{"compound": "CaAsH", "space_group": "P21/m", "method": "PBEsol+D3", "lowest optical phonon at the zone centre (negative if imaginary) [cm⁻¹]": 74.14}